Simulation summary

| Formula | Symmetry | Functional | Rigidity modulus [GPa] | Young's modulus E [GPa] | Lateral contraction ratio ν | D_calc [g/cm3] | Bulk modulus under hydrostatic loading [GPa] | A^U |
|---|---|---|---|---|---|---|---|---|
| Nd2Ti4O11 | C2/c | DFT-r2SCAN | 68.8 | 179 | 0.30 | 5.22 | 148 | 0.46 |
| La2Zn4Ga3Al | P-4m2 | DFT-r2SCAN | 51.0 | 126 | 0.24 | 6.60 | 79.8 | 0.51 |